{"formula": "c-boron arsenide", "case": "Zn substituting for B, minimum-energy configuration at every charge state", "xc": "HSE06", "remark": "a charge isn't stable at this strain; not checked against measurements", "transition level above the valence band top at +2% biaxial strain in the (001) plane in the most favourable orientation (0/-1) [eV]": -0.049}